When a Vac_Ga (q = 0) center (site 1 of 3) in ordered Ga0.5Al0.5N [Cm] (36-atom simulation cell) is calculated with DFT (LDA), the M_tot per cell is 3 μB and the maximum spin magnetic moment on a single atom is 0.676 μB.
We ran DFT (LDA) on In substituting for Si (site 2 of 4) in SiGe [P3m1] (1 in 16) (remark: doubtful) and found that its M_tot per cell is 0.001 μB and its maximum spin magnetic moment on a single atom is 0.000 μB.